First-principles data

α-SnS (Pnma) by OFR2 => E_f -0.48 eV per atom [experiment: formation enthalpy = -105 kJ/mol]